{"compound": "Al2O3 in the amorphous state", "system": "one N2 molecule, energetically preferred site in one glass model, centered 2.38 Å from the nearest atom of the unperturbed network, closest approach N–Al at 2.24 Å, guest at rest", "method": "r2SCAN+rVV10", "remark": "a learned potential made the glass; for the intact gas, which may also react with the glass", "overall charge on the molecule by Bader partitioning [e]": -0.13, "molecular bond length [Å]": 1.112, "largest shift in position of a host atom [Å]": 0.22, "glass strain energy [eV]": 0.25}
{"compound": "SiH3N(C(CH3)(NCH(CH3)2))(CH(CH3)2) adsorbed on Ni-terminated δ-Ni2Si(100) (axes b < a < c)", "method": "optB88-vdW//rev-vdW-DF2", "remark": "the same calculation in rev-vdW-DF2 missed its lab check", "adsorption energy E_ads (negative = bound) [eV]": -2.74, "formation energy referenced to gas-phase CH4, NH3, SiH4 and H2 [eV]": 3.63}